Simulation summary

Calculations on the reaction O-AlEt2* + O3 → O-AlEt(CH2CH2-OOOH)* (oxidant's insertion; following O-H* + AlEt3 → O-AlEt2* + C2H6; the grafted Al is bonded to one O and one OH of the surface) on low-cristobalite SiO2(101) with 4.9 single silanol groups per square nanometre (1.63 nm² slab cell) with HSE06-D3(BJ)//r²SCAN+rVV10 (remark: not checked against measurements; a higher saddle may lie on the way; a lower path may exist; a spin crossing wasn't calculated; one determinant describes ozone poorly) yield a transition-state energy relative to the separated reactants of -0.36 eV and a barrier for the back reaction out of an intermediate of 2.08 eV.
Calculations on the reaction Si-H + H2 → Si-H + H2 of one molecule with one Si-H bond in hydrogenated amorphous silicon carbonitride (SiCN:H) with 21% H (modelled as Si46N32C26H28) (lowest found in a search over such bonds) with r²SCAN+rVV10 (remark: barely checked against measurements; the glass is a bond-switching model; this glass's gap and easiest reactions may be those of defects; probably about 0.2 eV too low, to judge by coupled cluster on molecules) yield a transition-state energy relative to the gas-phase molecule and pristine glass of 2.16 eV.
Calculations on the reaction P=O + HCl → P(Cl)-OH of one molecule with one P=O bond in Si32P4O74 model of phosphosilicate glass with one phosphorus atom per eight silicon atoms (at one typical double bond, 1.45 Å long, between O bonded to 1 P in all and the attacked P, whose O ligands lie at 1.45, 1.57, 1.58 and 1.58 Å) with r²SCAN+rVV10 (remark: barely checked against measurements; the glass is a bond-switching model; probably about 0.2 eV too low, to judge by coupled cluster on molecules) yield a transition-state energy relative to the gas-phase molecule and pristine glass of 1.42 eV and a barrier height from the molecule's lowest-energy configuration adjacent to the bond of 1.63 eV.
Calculations on the etch step (*Si)2SiI2 + I(g) → (*Si)SiI3 + *Si• (I• breaking the Si-Si back bond; once the site has reacted with 1 HI) on H-terminated Si(111) with one H per top-layer Si atom (lateral cell area of 1.15 nm²) with HSE06-D3(BJ)//r²SCAN+rVV10 (remark: this method missed its lab check on barriers; a barrierless path may exist; a lower path may exist; its electronic state is in doubt; semilocal DFT tends to lower or remove radicals' barriers; the path was followed in a higher electronic state; without the halogen atom's spin-orbit coupling) yield a transition-state energy relative to the separated reactants of 0.22 eV.
With r²SCAN+rVV10, we obtain for the reaction Se-Se + H2S → Se-SH + H-Se of one molecule with one Se-Se bond in amorphous GeSe2 (at one 2.34 Å bond picked for a low transition state and for a low product, with the attacked Se bonded to 1 Se and 1 Ge, and the leaving Se to 1 Se and 1 Ge at an angle of 101° to the bond) (remark: barely checked against measurements; a learned potential made the glass; other bonds change too; probably about 0.2 eV too low, to judge by coupled cluster on molecules; a higher saddle may lie on the way; counted from a lower form of the glass) a transition-state energy relative to the gas-phase molecule and pristine glass of 0.72 eV.
With r²SCAN+rVV10, we obtain for the reaction Ge-Ge + HF → Ge-F + H-Ge of one molecule with one Ge-Ge bond in GeSe glass (representative site, bond length 2.53 Å, first shell of attacked Ge: 2 Se + 2 Ge, first shell of leaving Ge: 2 Se + 2 Ge at 95°, 108°, 139° to the bond) (remark: barely checked against measurements; a learned potential made the glass; probably about 0.2 eV too low, to judge by coupled cluster on molecules) a transition-state energy relative to the gas-phase molecule and pristine glass of 1.59 eV and a barrier height from the molecule's lowest-energy configuration adjacent to the bond of 1.87 eV.
With rev-vdW-DF2 on r²SCAN+rVV10 geometries, we obtain for the reaction Al-N + NH3 → Al-NH2 + H-N of one molecule with one Al-N bond in Al3O3N glass (at one 1.88 Å bond picked for a low transition state and for a low product, with the attacked Al bonded to 4 O and 1 N, and the leaving N to 4 Al at angles of 89°, 109° and 110° to the bond) (remark: barely checked against measurements; a learned potential made the glass; other bonds change too; probably about 0.2 eV too low, to judge by coupled cluster on molecules; the search is unsure in glasses with a metal; the attacked bond doesn't fully break) a transition-state energy relative to the gas-phase molecule and pristine glass of 1.49 eV.